HSE06 hybrid DFT gives Ta on Al's site in Ga3AlP4 in P-43m (an ordered alloy, with the pure elements as reservoirs) (remark: a hybrid suits this metal reservoir poorly; not checked against measurements) a formation energy ΔE_f with the Fermi level at the center of the bandgap of 2.53 eV, a favoured charge state with the Fermi energy at the middle of the band gap of 0.00 e, a formation energy at the VBM for charge state +2 of 1.17 eV, a formation energy at the VBM for charge state +1 of 1.57 eV and a formation energy at the VBM for charge state 0 of 2.53 eV.